{"formula": "Mn at the coincidence interface of Mo(110) with N-terminated TiN(111)", "case": "most stable site, one solute atom per 0.98 nm², matched at 14:13 surface cells, rotated by 0.8°, TiN strained by 0.2% and -2.7%", "xc": "DFT (r2SCAN)", "remark": "an idealized interface, with no sites tried inside the TiN", "nearest N neighbour distance from the Mn solute [Å]": 2.09, "nearest Mo neighbour distance from the Mn solute [Å]": 2.66, "atoms-in-molecules (AIM) charge of the Mn solute atom [e]": 0.80, "magnetic moment of the Mn solute (Hirshfeld) [Bohr magnetons]": 3.50, "Voronoi atomic volume of segregated Mn [Å³]": 13.4}